First-principles data

Pn-3m Ag2O(110) on I-42d CuInSe2(110); r2SCAN+rVV10 with HSE06 band edges; valence offset (film less substrate) -0.243 eV; conduction offset (film less substrate) 0.0459 eV
Fm-3m RbCl(100) on Pm-3m CsPbF3(110), fit 2; r2SCAN+rVV10 with HSE06 band edges; valence offset (film less substrate) -2.29 eV; conduction offset (film less substrate) 1.24 eV
P6_3mc AlN(10-10)/Pnma ScAlO3(110) heterointerface; r2SCAN+rVV10 with HSE06 band edges; valence offset (film less substrate) 1.80 eV; conduction offset (film less substrate) 0.913 eV
I-42d AgAlS2(110)/R-3m TlBiS2(01-12) heterointerface; r2SCAN+rVV10 with HSE06 band edges; valence offset (film less substrate) -0.931 eV; conduction offset (film less substrate) 1.86 eV
4H SiC(10-10)/P4_2/mnm TiO2(110) heterointerface; r2SCAN+rVV10 with HSE06 band edges; valence offset (film less substrate) 2.16 eV; conduction offset (film less substrate) 1.92 eV
Pm-3m KMgF3(110)/R-3m Ba3V2O8(01-12) heterointerface; r2SCAN+rVV10 with HSE06 band edges; valence offset (film less substrate) -3.12 eV; conduction offset (film less substrate) 1.33 eV
Fm-3m NaBr(100)/Fm-3m SrS(100) heterointerface; r2SCAN+rVV10 with HSE06 band edges; valence offset (film less substrate) -1.47 eV; conduction offset (film less substrate) 0.450 eV
Fm-3m MgO(100) on Pnma TcP3(100); r2SCAN+rVV10 with HSE06 band edges; valence offset (film less substrate) -1.37 eV; conduction offset (film less substrate) 4.37 eV
Cmcm MgTi2O5(023)/C2/m AlNbO4(001) heterointerface; r2SCAN+rVV10 with HSE06 band edges; valence offset (film less substrate) -0.290 eV; conduction offset (film less substrate) -0.955 eV
F-43m AlSb(110) on Cc Ga2Se3(010); r2SCAN+rVV10 with HSE06 band edges; valence offset (film less substrate) 0.631 eV; conduction offset (film less substrate) 0.129 eV
Pnma SrHfO3(010) on P-4m2 InGaAs2(001) [zincblende (100)]; r2SCAN+rVV10 with HSE06 band edges; valence offset (film less substrate) -2.91 eV; conduction offset (film less substrate) 2.27 eV
P63/mmc MoTe2(0001) on R-3m Sb2Te3(0001); r2SCAN+rVV10 with HSE06 band edges; valence offset (film less substrate) -0.527 eV; conduction offset (film less substrate) 0.470 eV